Computed values

*SiFI3 → *SiI3 + *F on NbSi2(10-12) (Si-terminated) by RPBE//rev-vdW-DF2 (remark: the path may rise further; only an estimate, as no saddle converged; the reactant is unbound in this method, so this means little) => activation barrier from the adsorbed reactant 0.39 eV
CHC* dissociation into CH* and C* on the Si-terminated Mo3Si(110) surface by RPBE//rev-vdW-DF2 => activation barrier from the adsorbed reactant 1.49 eV
MoO2N(ad) → MoON(ad) + O(ad) on β-Mo2N(001) (Mo/N-terminated) by r2SCAN+rVV10//rev-vdW-DF2 (remark: the same calculation in rev-vdW-DF2 missed its lab check) => activation barrier from the adsorbed reactant 1.19 eV
the reaction cyclo[C(CHCH3)CHCH(O)CHCHCH]* → cyclo[C(CHCH2)CHCH(O)CHCHCH]* + H* on Mo(111) by RPBE//rev-vdW-DF2 => activation barrier from the adsorbed reactant 0.44 eV
SiI2CH3* → CH3* + SiI2* on the Si-terminated C49-TiSi2(021) surface (a < c < b) by optB88-vdW//rev-vdW-DF2 (remark: the same calculation in rev-vdW-DF2 missed its lab check; further bonds break past the saddle) => activation barrier from the adsorbed reactant 1.68 eV
dissociation of adsorbed CHCHCCH into adsorbed CHCHCC and H on Ru(10-15) by rev-vdW-DF2 (remark: this method missed its lab check) => activation barrier from the adsorbed reactant 0.51 eV
reaction AlH(acac)* → Al(acac)* + H* on Cu(111), acac: acetylacetonate by RPBE//rev-vdW-DF2 => activation barrier from the adsorbed reactant 0.00 eV
Rh(C2H4)2(a) → Rh(C2H4)(a) + C2H4(a) on the rhodium (211) surface by rev-vdW-DF2 (remark: this method missed its lab check; a pose with a barely broken bond is lower; the barrier may be too low, as DFT didn't follow the whole path; an earlier saddle may be higher) => activation barrier from the adsorbed reactant 0.43 eV
reaction W((CH3)3CN)2(CH3NCH2)(N(CH3)2)* → W((CH3)3CN)2(N(CH3)2)* + CH3NCH2* on Si-terminated tetragonal WSi2(112) by rev-vdW-DF2 (remark: this method missed its lab check; the barrier may be too low, as DFT didn't follow the whole path) => activation barrier from the adsorbed reactant 0.46 eV
decomposition of the SiN adsorbate to N and Si adatoms on iridium (111) by RPBE//rev-vdW-DF2 => activation barrier from the adsorbed reactant 0.22 eV
dissociation of adsorbed CH3C(C)CH2 into adsorbed CH3C(C)CH and H on the Al/Co-terminated CoAl(110) surface by RPBE//rev-vdW-DF2 => activation barrier from the adsorbed reactant 0.94 eV
the reaction CH2CNCH* → CHCNCH* + H* on Al/Ir-terminated IrAl(110) by RPBE//rev-vdW-DF2 => activation barrier from the adsorbed reactant 0.58 eV
Co(NO)(ads) → Co(ads) + NO(ads) on CoSi(100) with mixed Co/Si termination by RPBE//rev-vdW-DF2 (remark: an earlier saddle may be higher) => activation barrier from the adsorbed reactant 0.66 eV
formation of AlCl2* and CH3CH(CH2)CH3* from Al(CH3CH(CH2)CH3)Cl2* on the RuAl(100) surface terminated by aluminum by optB88-vdW//rev-vdW-DF2 (remark: the same calculation in rev-vdW-DF2 missed its lab check) => activation barrier from the adsorbed reactant 1.14 eV, energy of the transition state relative to the gas-phase reactant -1.31 eV
the reaction BC* → B* + C* on Al/Rh-terminated RhAl(110) by rev-vdW-DF2 (remark: this method missed its lab check) => activation barrier from the adsorbed reactant 1.48 eV
the reaction (Cp)* → cyclo[CCHCHCHCH]* + H* on Si-terminated IrSi(011) (axes b < a < c) by RPBE//rev-vdW-DF2 => activation barrier from the adsorbed reactant 1.11 eV